Computed values

RbNiNp2S4 (Cmcm) by DFT-r2SCAN => Ni spin moment magnitude (with SOC) 0.58 μB, Np spin moment magnitude (with SOC) 3.32 μB, net μ_spin (SOC) 6.75 μB per formula unit
EuIrGe2 (Cmcm) by DFT-r2SCAN => Eu spin moment magnitude (with SOC) 6.69 μB
Au8Cr (I4/mmm) by DFT-r2SCAN => Cr spin moment magnitude (with SOC) 3.81 μB, net μ_spin (SOC) 4.35 μB per formula unit
GdPaRh2 (P21/m) by DFT-r2SCAN => Gd spin moment magnitude (with SOC) 7.06 μB
Bi2MoO8Sb (Cmmm) by r²SCAN+U => Mo spin moment magnitude (with SOC) 0.50 μB
Au6CoZn12 (R-3m) by DFT-r2SCAN => Co spin moment magnitude (with SOC) 1.30 μB
Bi2Cs2Se6U (C2/m) by r²SCAN+rVV10 => U spin moment magnitude (with SOC) 1.85 μB
Br4CsOU (C2/m) by r²SCAN+rVV10 => U spin moment magnitude (with SOC) 0.87 μB
CrRh4AuGa2 (P4/mmm) by DFT-r2SCAN => Cr spin moment magnitude (with SOC) 2.46 μB
Cs2F2S2U (C2/m) by r²SCAN+rVV10 => U spin moment magnitude (with SOC) 1.51 μB
CGaMnTa (P-3m1) by DFT-r2SCAN => Mn spin moment magnitude (with SOC) 2.41 μB, net μ_spin (SOC) 2.37 μB per formula unit
Rb2CuI2Cl2 (Cmce) by r²SCAN+rVV10 => Cu spin moment magnitude (with SOC) 0.47 μB
Ac2VN3 (C2/c) by DFT-r2SCAN => V spin moment magnitude (with SOC) 0.42 μB, net μ_spin (SOC) 0.75 μB per formula unit
Ir2MnTa (I4/mmm) by DFT-r2SCAN => Mn spin moment magnitude (with SOC) 3.87 μB
AuCu2F8 (C2/m) by r²SCAN+U+rVV10 => Cu spin moment magnitude (with SOC) 0.57 μB, net μ_spin (SOC) 1.05 μB per formula unit
Br5ClRb2Ta (I4mm) by r²SCAN+rVV10 => Ta spin moment magnitude (with SOC) 0.51 μB
FeO10Pa4 (I4/m) by DFT-r2SCAN => Fe spin moment magnitude (with SOC) 3.38 μB, Pa spin moment magnitude (with SOC) 0.12 μB, net μ_spin (SOC) 0.55 μB per formula unit
Tl2CrUS4 (P2/m) by DFT-r2SCAN => Cr spin moment magnitude (with SOC) 3.28 μB, U spin moment magnitude (with SOC) 1.93 μB, net μ_spin (SOC) 5.85 μB per formula unit
Cl8NaNpSn2 (P-1) by r²SCAN+U => Np spin moment magnitude (with SOC) 3.58 μB, net μ_spin (SOC) 3.88 μB per formula unit
Bi6MnTe10 (R-3m) by r²SCAN+rVV10 => Mn spin moment magnitude (with SOC) 4.48 μB, net μ_spin (SOC) 4.98 μB per formula unit
CuIrLa2O6 (C2/m) by DFT-r2SCAN => Cu spin moment magnitude (with SOC) 0.60 μB
TlCr2Cl6 (P21/m) by r²SCAN+U+rVV10 => Cr spin moment magnitude (with SOC) 3.14 μB, net μ_spin (SOC) 7.00 μB per formula unit
Ga2Pu (P6/mmm) by DFT-r2SCAN => Pu spin moment magnitude (with SOC) 4.87 μB, net μ_spin (SOC) 5.40 μB per formula unit
Li2CePuCl8 (P2/m) by r²SCAN+U => Ce spin moment magnitude (with SOC) 0.98 μB, Pu spin moment magnitude (with SOC) 4.52 μB, net μ_spin (SOC) 5.84 μB per formula unit